Computed values

1. S1 Se1 Te2 Zn4 [P3m1, trigonal]: Stillinger-Weber (force field) (remark: without LO-TO splitting) highest Γ-point phonon frequency 413 cm^-1
2. rock-salt SrS [Fm-3m], +2% uniaxial strain along [001]: PBEsol (remark: without LO-TO splitting) highest Γ-point phonon frequency 187 cm^-1; vs experiment: unstrained SrS (NaCl type, Fm-3m): zone-centre TO phonon 194 cm⁻¹
3. copper hydride CuH [P6_3mc, hexagonal]: vdW-DF (remark: without LO-TO splitting) highest Γ-point phonon frequency 1073 cm^-1
4. 2H-YCuO2 [P63/mmc]: PBE (remark: without LO-TO splitting) highest Γ-point phonon frequency 701 cm^-1